Computed values

compound	space group	case	functional	result	experiment
Y₃BiO₃	C2/m	-	HSE06 with spin-orbit coupling	computed band gap 0.71 eV	-
Ta₃Co₄Be₈	Fm-3m	-	r2SCAN	density ρ 9.08 g cm⁻³; E_coh 5.15 eV per atom; N(EF) 0.48 per eV per atom	-
InGaW₃O₁₂	P2₁3	-	PBEsol	rigidity modulus 22 GPa; Young's modulus E 56 GPa	-
Li₂Sr₂GaAlN₄	P-1	-	r²SCAN+U, at the ground state's structure	estimated depth of the Ce³⁺ 5d level below the conduction band edge 0.69 eV	-
SbI₃Br₂Cl₆	P-1	-	rev-vdW-DF2	density ρ 3.68 g cm⁻³; E_hull (compound itself excluded from the hull) 18 meV per atom	-
chalcopyrite zinc germanium phosphide	-	-	r2SCAN	density ρ 4.17 g cm⁻³; E_hull (compound itself excluded from the hull) -40 meV per atom; E_coh 3.32 eV per atom	density 4.152 g/cm³ (chalcopyrite, X-ray)
magnesium tetraboride	Pnma	-	HSE06	computed smallest direct gap 1.09 eV	-
Ti₃BO	Pmn2₁	non-spin-polarized	r2SCAN	density ρ 4.93 g cm⁻³; E_coh 6.17 eV per atom; N(EF) 0.366 per eV per atom	-
Hf₄Zr₅N₁₀(0001) surface	P6₃/mmc	-	r2SCAN	workfunction 5.56 eV	-
ThHfN2	R-3m	(10-17) surface	r2SCAN	workfunction 2.39 eV	-
Al2W3N6	P63/mcm	-	r²SCAN, at 300 K with vibrations	r2SCAN volume at 300 K including vibrational effects 9.80 Å³/atom	-
Tl₂InTi₁₅O₁₂Te₆	P4/mmm	-	r2SCAN	mean atomic volume 17.1 Å³/atom	-